HSE06 gives the (001) surface of NaIn2I3 (Immm) (14.3 Å film) a surface energy of 0.1 J/m².
SevenNet-0+D3(BJ) (machine-learned potential) gives trigonal Li2HfBr6 (#162) an energy of formation of -1.7 eV per atom.
r²SCAN gives a (100) film of LuAu3 (about 7 Å thick) (remark: doubtful) a density of states within about 0.2 eV of the Fermi level of 0.350 states/eV per atom.
HSE06 predicts that a neutral As-on-P antisite (site 1 of 2) in In3Ga5P2As6 (P1) (32-atom cell, from the pure elements) (remark: doubtful: it includes the strain energy of another functional's geometry) has a defect formation energy of 0.1 eV.
r2SCAN0 predicts that cadmium substituting for mercury (Cd(Hg)) in monoclinic Ag2HgGeSe2Te2 (#5) (substitution level 1/4) has a calculated widest gap near the Fermi level of 1.385 eV and a calculated gap between filled and empty levels of 1.385 eV.
vdW-DF-C09 predicts that chlorine substituting for oxygen (Cl(O)) (5-fold site) in trigonal RbLiCrO4 (#159) (substitution level 1/24) has a net spin moment of the cell of 1 μB and a largest spin moment on one atom of 0.805 μB.
PBEsol gives tetragonal TiNi5As (#123) a density of states within about 0.4 eV of the Fermi level of 0.513 states/eV per atom.
PBEsol+D3(BJ) gives a neutral vacant selenium site (Va(Se)) in a sheet of Sn3S4Se2 (supercell size: 27 atoms) an ionization potential of 5.8 eV.